{"formula": "C18H26Mo4N6O14", "sg": "P-1", "xc": "r2SCAN+rVV10 shifted to the HSE06 gap", "refractive index at long wavelengths": 1.87, "electronic permittivity": 3.49, "refractive index at 589 nm": 1.91, "birefringence at long wavelengths": 0.146, "birefringence at 589 nm": 0.155, "Abbe number": 29}
{"formula": "Y2Ni4GeP3", "sg": "P-4m2", "xc": "r2SCAN", "formation energy [eV per atom]": -0.98}
{"formula": "C6H9NO3", "sg": "Pca21", "xc": "HSE06", "theoretical least direct gap [eV]": 6.23, "theoretical band gap with spin-orbit coupling [eV]": 6.20}
{"formula": "KMoCl5", "sg": "C2/c", "xc": "r2SCAN+U+rVV10", "hole density of states mass [m_e]": 13, "effective density of valence states at 300 K [per cm³]": 1.2e+21, "distance to the next valence band of its spin [eV]": 0.00}
{"formula": "Li2UPuF8", "sg": "I-4", "xc": "r2SCAN+U", "mean Bader basin volume (Li) [Å³]": 3.1, "mean Bader basin volume (U) [Å³]": 18.5, "mean Bader basin volume (Pu) [Å³]": 17.3, "mean Bader basin volume (F) [Å³]": 14.9}
{"formula": "NpSn3", "sg": "Pm-3m", "xc": "r2SCAN", "interband ε2 (3 eV)": 14, "interband ε2 (5 eV)": 8.7}
{"formula": "Ca3Au2Sb2", "sg": "C2/m", "xc": "r2SCAN+rVV10", "plasma frequency [eV]": 3.54, "rms Fermi velocity [×10⁵ m/s]": 6.32, "resistivity times mean free path [×10⁻¹⁶ Ω m²]": 27.5, "lowest plasma frequency [eV]": 1.70, "highest plasma frequency [eV]": 4.92, "resistivity times mean free path along best axis [×10⁻¹⁶ Ω m²]": 15.2}
{"formula": "SrCaSi2", "sg": "Pmc21", "xc": "r2SCAN", "field gradient Vzz (Sr) [×10²¹ V/m²]": 3.61, "field gradient's asymmetry (Sr)": 0.19, "quadrupole coupling size (Sr) [MHz]": 26.6, "highest NQR line (Sr) [MHz]": 4.42, "field gradient Vzz (Ca) [×10²¹ V/m²]": 2.02, "field gradient's asymmetry (Ca)": 0.19}